{"compound": "Sc₃CoGa₃Sn₂", "space_group": "P6̄2m", "method": "PBEsol", "elastic stiffness c33 [GPa]": 162.9, "elastic stiffness c44 [GPa]": 73.56, "Poisson's ratio (Voigt–Reuss–Hill average)": 0.245, "vL (polycrystal) [km s⁻¹]": 4.976, "polycrystalline transverse sound velocity [km s⁻¹]": 2.890, "ΘD (elastic) [K]": 361.0}
{"compound": "TaW₃Mo₂", "space_group": "P4/mmm", "method": "r2SCAN", "elastic stiffness c33 [GPa]": 499.9, "elastic stiffness c44 [GPa]": 115.3, "Poisson's ratio (Voigt–Reuss–Hill average)": 0.294, "vL (polycrystal) [km s⁻¹]": 5.402, "polycrystalline transverse sound velocity [km s⁻¹]": 2.919, "ΘD (elastic) [K]": 384.1}
{"compound": "Sr₂RuCoSi₂", "space_group": "P4̄m2", "method": "PBEsol", "elastic stiffness c33 [GPa]": 21.06, "elastic stiffness c44 [GPa]": 22.43, "Poisson's ratio (Voigt–Reuss–Hill average)": 0.165, "vL (polycrystal) [km s⁻¹]": 3.963, "polycrystalline transverse sound velocity [km s⁻¹]": 2.510, "ΘD (elastic) [K]": 289.4}
{"compound": "Rh4Ni", "space_group": "I4/m", "method": "PBEsol", "elastic stiffness c33 [GPa]": 416.4, "elastic stiffness c44 [GPa]": 186.8, "Poisson's ratio (Voigt–Reuss–Hill average)": 0.277, "vL (polycrystal) [km s⁻¹]": 6.304, "polycrystalline transverse sound velocity [km s⁻¹]": 3.500, "ΘD (elastic) [K]": 494.3}
{"compound": "ZrTi4", "space_group": "I4/m", "method": "PBEsol", "elastic stiffness c33 [GPa]": 132.4, "elastic stiffness c44 [GPa]": 59.34, "Poisson's ratio (Voigt–Reuss–Hill average)": 0.347, "vL (polycrystal) [km s⁻¹]": 5.473, "polycrystalline transverse sound velocity [km s⁻¹]": 2.646, "ΘD (elastic) [K]": 339.3}
{"compound": "SrIn₈", "space_group": "I4/mmm", "method": "PBEsol", "elastic stiffness c33 [GPa]": 54.24, "elastic stiffness c44 [GPa]": 16.00, "Poisson's ratio (Voigt–Reuss–Hill average)": 0.354, "vL (polycrystal) [km s⁻¹]": 2.880, "polycrystalline transverse sound velocity [km s⁻¹]": 1.371, "ΘD (elastic) [K]": 153.8}
{"compound": "Ba₂Pt₃Cu", "space_group": "R3̄m", "method": "PBEsol", "elastic stiffness c33 [GPa]": 165.9, "elastic stiffness c44 [GPa]": 28.68, "Poisson's ratio (Voigt–Reuss–Hill average)": 0.338, "vL (polycrystal) [km s⁻¹]": 3.536, "polycrystalline transverse sound velocity [km s⁻¹]": 1.751, "ΘD (elastic) [K]": 215.1}
{"compound": "BaCu4P2", "space_group": "R-3m", "method": "PBEsol", "elastic stiffness c33 [GPa]": 157.8, "elastic stiffness c44 [GPa]": 34.73, "Poisson's ratio (Voigt–Reuss–Hill average)": 0.368, "vL (polycrystal) [km s⁻¹]": 4.543, "polycrystalline transverse sound velocity [km s⁻¹]": 2.076, "ΘD (elastic) [K]": 275.9}
{"compound": "Zr3SiS8", "space_group": "P-3m1", "method": "LDA", "elastic stiffness c33 [GPa]": 50.34, "elastic stiffness c44 [GPa]": 10.12, "Γ-point frequency of the computational cell's topmost phonon branch [cm⁻¹]": 379.1, "Poisson's ratio (Voigt–Reuss–Hill average)": 0.269}
{"compound": "Mg₄La₅Al", "space_group": "P4/mmm", "method": "PBEsol", "elastic stiffness c33 [GPa]": 49.02, "elastic stiffness c44 [GPa]": 39.99, "Poisson's ratio (Voigt–Reuss–Hill average)": 0.267}
{"compound": "CaPtPdGa₂", "space_group": "P4/nmm", "method": "PBEsol", "elastic stiffness c33 [GPa]": 164.6, "elastic stiffness c44 [GPa]": 43.24, "Poisson's ratio (Voigt–Reuss–Hill average)": 0.368, "vL (polycrystal) [km s⁻¹]": 4.163, "polycrystalline transverse sound velocity [km s⁻¹]": 1.903, "ΘD (elastic) [K]": 242.3}
{"compound": "K₂MnF₅", "space_group": "P4/mmm", "method": "r2SCAN", "remark": "not the ground state; doubtful: two programs disagree under PBEsol", "elastic stiffness c33 [GPa]": 106.8, "Poisson's ratio (Voigt–Reuss–Hill average)": 0.315}
{"compound": "Ti₃ZnN", "space_group": "P6₃/mmc", "method": "PBEsol", "elastic stiffness c33 [GPa]": 316.7, "elastic stiffness c44 [GPa]": 63.94, "Poisson's ratio (Voigt–Reuss–Hill average)": 0.243, "vL (polycrystal) [km s⁻¹]": 6.963, "polycrystalline transverse sound velocity [km s⁻¹]": 4.054, "ΘD (elastic) [K]": 564.6}
{"compound": "Pt3B2", "space_group": "R-3c", "method": "PBEsol", "elastic stiffness c33 [GPa]": 278.8, "elastic stiffness c44 [GPa]": 138.5, "Poisson's ratio (Voigt–Reuss–Hill average)": 0.348, "vL (polycrystal) [km s⁻¹]": 4.818, "polycrystalline transverse sound velocity [km s⁻¹]": 2.326, "ΘD (elastic) [K]": 339.2}
{"compound": "CaYPt₄In₂", "space_group": "P6̄m2", "method": "PBEsol", "elastic stiffness c33 [GPa]": 163.9, "elastic stiffness c44 [GPa]": 43.27, "Poisson's ratio (Voigt–Reuss–Hill average)": 0.350, "vL (polycrystal) [km s⁻¹]": 3.825, "polycrystalline transverse sound velocity [km s⁻¹]": 1.836, "ΘD (elastic) [K]": 227.1}
{"compound": "Ta8V", "space_group": "I4/mmm", "method": "PBEsol", "elastic stiffness c33 [GPa]": 288.0, "elastic stiffness c44 [GPa]": 71.56, "Poisson's ratio (Voigt–Reuss–Hill average)": 0.351, "vL (polycrystal) [km s⁻¹]": 4.292, "polycrystalline transverse sound velocity [km s⁻¹]": 2.056, "ΘD (elastic) [K]": 266.7}
{"compound": "Rh₂NiAl₃", "space_group": "P4/mmm", "method": "HSE06", "elastic stiffness c33 [GPa]": 337.5, "elastic stiffness c44 [GPa]": 120.5, "Poisson's ratio (Voigt–Reuss–Hill average)": 0.279, "vL (polycrystal) [km s⁻¹]": 6.713, "polycrystalline transverse sound velocity [km s⁻¹]": 3.714, "ΘD (elastic) [K]": 528.6}
{"compound": "Mg₂Y₃", "space_group": "P4/mmm", "method": "PBEsol", "elastic stiffness c33 [GPa]": 49.80, "elastic stiffness c44 [GPa]": 38.93, "Poisson's ratio (Voigt–Reuss–Hill average)": 0.279, "vL (polycrystal) [km s⁻¹]": 4.333, "polycrystalline transverse sound velocity [km s⁻¹]": 2.397, "ΘD (elastic) [K]": 263.4}
{"compound": "In2Ga2STe3", "space_group": "R3m", "method": "r2SCAN", "elastic stiffness c33 [GPa]": 54.81, "elastic stiffness c44 [GPa]": 15.14, "Poisson's ratio (Voigt–Reuss–Hill average)": 0.309, "vL (polycrystal) [km s⁻¹]": 3.192, "polycrystalline transverse sound velocity [km s⁻¹]": 1.678, "ΘD (elastic) [K]": 188.2}
{"compound": "La₃Ni₇Cu₂", "space_group": "C2/m", "method": "PBEsol", "remark": "doubtful: it relaxed to a cell whose proportions differ from the given one's by over 8%", "elastic stiffness c33 [GPa]": 200.1, "elastic stiffness c44 [GPa]": 35.54, "Poisson's ratio (Voigt–Reuss–Hill average)": 0.357, "vL (polycrystal) [km s⁻¹]": 4.518, "polycrystalline transverse sound velocity [km s⁻¹]": 2.128, "ΘD (elastic) [K]": 289.6}
{"compound": "In₂ZrI₆", "space_group": "R3̄", "method": "rVV10", "elastic stiffness c33 [GPa]": 21.91, "elastic stiffness c44 [GPa]": 8.57, "Poisson's ratio (Voigt–Reuss–Hill average)": 0.342}
{"compound": "Ra₂AsI", "space_group": "R3̄m", "method": "PBEsol", "elastic stiffness c33 [GPa]": 34.58, "elastic stiffness c44 [GPa]": 15.37, "Poisson's ratio (Voigt–Reuss–Hill average)": 0.280, "vL (polycrystal) [km s⁻¹]": 2.605, "polycrystalline transverse sound velocity [km s⁻¹]": 1.440, "ΘD (elastic) [K]": 135.4}
{"compound": "La2Au2Al", "space_group": "P4/mbm", "method": "PBEsol", "elastic stiffness c33 [GPa]": 111.0, "elastic stiffness c44 [GPa]": 35.87, "Poisson's ratio (Voigt–Reuss–Hill average)": 0.370, "vL (polycrystal) [km s⁻¹]": 3.376, "polycrystalline transverse sound velocity [km s⁻¹]": 1.533, "ΘD (elastic) [K]": 176.4}
{"compound": "Fe2Co", "space_group": "P-3m1", "method": "PBEsol", "elastic stiffness c33 [GPa]": 393.5, "elastic stiffness c44 [GPa]": 95.85, "maximum atom-resolved spin moment [μ_B]": 2.553, "Poisson's ratio (Voigt–Reuss–Hill average)": 0.288, "vL (polycrystal) [km s⁻¹]": 6.460, "polycrystalline transverse sound velocity [km s⁻¹]": 3.522}